{"compound": "TiVInC", "space_group": "P-6m2", "method": "r2SCAN", "mean Ti Bader volume [Å^3]": 10.0, "mean V Bader volume [Å^3]": 10.3, "mean In Bader volume [Å^3]": 23.8, "mean C Bader volume [Å^3]": 12.5}
{"compound": "Sr2W3O10", "space_group": "C2/m", "method": "r²SCAN+U", "mean Sr Bader volume [Å^3]": 17.0, "mean W Bader volume [Å^3]": 9.3, "mean O Bader volume [Å^3]": 13.2}
{"compound": "BaPd4Ag2", "space_group": "I4/mmm", "method": "r2SCAN", "mean Ba Bader volume [Å^3]": 22.1, "mean Pd Bader volume [Å^3]": 19.0, "mean Ag Bader volume [Å^3]": 17.5}
{"compound": "La3RhGa3Sn2", "space_group": "P-62m", "method": "r2SCAN", "mean La Bader volume [Å^3]": 23.6, "mean Rh Bader volume [Å^3]": 22.9, "mean Ga Bader volume [Å^3]": 21.1, "mean Sn Bader volume [Å^3]": 33.2}
{"compound": "Na2LaInCl6", "space_group": "R3", "method": "r²SCAN+rVV10", "mean Na Bader volume [Å^3]": 9.1, "mean La Bader volume [Å^3]": 21.6, "mean In Bader volume [Å^3]": 32.0, "mean Cl Bader volume [Å^3]": 35.1}
{"compound": "Zr4N5", "space_group": "I4/m", "method": "r2SCAN", "mean Zr Bader volume [Å^3]": 11.0, "mean N Bader volume [Å^3]": 14.7}
{"compound": "Sr4Ag3Ge", "space_group": "Pmm2", "method": "r2SCAN", "mean Sr Bader volume [Å^3]": 23.2, "mean Ag Bader volume [Å^3]": 39.1, "mean Ge Bader volume [Å^3]": 39.5}
{"compound": "Ti4Ni3Pd", "space_group": "R-3m", "method": "r2SCAN", "mean Ti Bader volume [Å^3]": 10.4, "mean Ni Bader volume [Å^3]": 16.8, "mean Pd Bader volume [Å^3]": 20.1}
{"compound": "HgIn2Te3Se", "space_group": "P1", "method": "r²SCAN+rVV10", "mean Hg Bader volume [Å^3]": 28.8, "mean In Bader volume [Å^3]": 23.7, "mean Te Bader volume [Å^3]": 41.2, "mean Se Bader volume [Å^3]": 34.9}
{"compound": "Pt3Al", "space_group": "P4/mbm", "method": "r2SCAN", "mean Pt Bader volume [Å^3]": 18.1, "mean Al Bader volume [Å^3]": 4.8}
{"compound": "SnRuS", "space_group": "P21/c", "method": "r2SCAN", "mean Sn Bader volume [Å^3]": 21.1, "mean Ru Bader volume [Å^3]": 16.9, "mean S Bader volume [Å^3]": 18.7}
{"compound": "Pt5SnSi", "space_group": "P4/mmm", "method": "r2SCAN", "mean Pt Bader volume [Å^3]": 18.1, "mean Sn Bader volume [Å^3]": 13.7, "mean Si Bader volume [Å^3]": 7.4}
{"compound": "Nb3Pd2", "space_group": "I4/mmm", "method": "r2SCAN", "mean Nb Bader volume [Å^3]": 15.7, "mean Pd Bader volume [Å^3]": 17.8}
{"compound": "MgFeVMo3O14", "space_group": "P21", "method": "r²SCAN+U", "mean Mg Bader volume [Å^3]": 4.6, "mean Fe Bader volume [Å^3]": 7.6, "mean V Bader volume [Å^3]": 7.8, "mean Mo Bader volume [Å^3]": 10.9, "mean O Bader volume [Å^3]": 17.1}
{"compound": "TlIn2UI6", "space_group": "R3", "method": "r²SCAN+U", "mean Tl Bader volume [Å^3]": 34.6, "mean In Bader volume [Å^3]": 34.3, "mean U Bader volume [Å^3]": 24.7, "mean I Bader volume [Å^3]": 54.2}
{"compound": "Pt7CuGe2", "space_group": "I4/mmm", "method": "r2SCAN", "mean Pt Bader volume [Å^3]": 18.0, "mean Cu Bader volume [Å^3]": 10.3, "mean Ge Bader volume [Å^3]": 10.9}
{"compound": "C6H4CdN2O4S3", "space_group": "P212121", "method": "r²SCAN+rVV10", "mean Cd Bader volume [Å^3]": 15.2, "mean C Bader volume [Å^3]": 7.6, "mean O Bader volume [Å^3]": 15.3, "mean N Bader volume [Å^3]": 12.7, "mean H Bader volume [Å^3]": 5.3, "mean S Bader volume [Å^3]": 24.3}
{"compound": "NiPdPt4", "space_group": "P4/mmm", "method": "r2SCAN", "mean Ni Bader volume [Å^3]": 9.6, "mean Pd Bader volume [Å^3]": 13.9, "mean Pt Bader volume [Å^3]": 15.9}
{"compound": "Nb4ZnC2", "space_group": "Cmcm", "method": "r2SCAN", "mean Nb Bader volume [Å^3]": 14.0, "mean Zn Bader volume [Å^3]": 17.5, "mean C Bader volume [Å^3]": 11.9}
{"compound": "Mg3GeI8", "space_group": "R-3m", "method": "r²SCAN+rVV10", "mean Mg Bader volume [Å^3]": 6.5, "mean Ge Bader volume [Å^3]": 18.8, "mean I Bader volume [Å^3]": 47.2}
{"compound": "LaMoO4", "space_group": "C2/c", "method": "r²SCAN+U", "mean La Bader volume [Å^3]": 17.7, "mean Mo Bader volume [Å^3]": 10.3, "mean O Bader volume [Å^3]": 13.6}
{"compound": "Cu2MgO4", "space_group": "Cmcm", "method": "r2SCAN", "mean Cu Bader volume [Å^3]": 7.5, "mean Mg Bader volume [Å^3]": 4.7, "mean O Bader volume [Å^3]": 11.1}
{"compound": "C7H14BiNO2S2", "space_group": "P21", "method": "r²SCAN+rVV10", "mean N Bader volume [Å^3]": 9.2, "mean H Bader volume [Å^3]": 6.5, "mean Bi Bader volume [Å^3]": 23.2, "mean C Bader volume [Å^3]": 8.2, "mean O Bader volume [Å^3]": 15.7, "mean S Bader volume [Å^3]": 28.5}
{"compound": "MnGaSe3", "space_group": "C2/m", "method": "r²SCAN+rVV10", "mean Mn Bader volume [Å^3]": 13.1, "mean Ga Bader volume [Å^3]": 14.5, "mean Se Bader volume [Å^3]": 30.7}